Simulation summary

crystal & case & functional & remark & E$_{TS}$ relative to neutral DB + H$_2$(g) [eV] \\
\hline
Ga dangling bond back-bonded to three N atoms near the interface of Si$_3$N$_4$ on the polar faces of GaN & 0.6 Å into the GaN from interface 1, the Ga face, (0001), of GaN against Si3N4, total charge 0, reaction: Ga• + H2 → Ga-H + H & LC-ωPBE & one path at one site in one model; a route with other bond changes is lower; the released atom ends up bonded, not free; an end point may not be fully relaxed; more than one step, with one saddle converged; not checked against measurements & 1.51 \\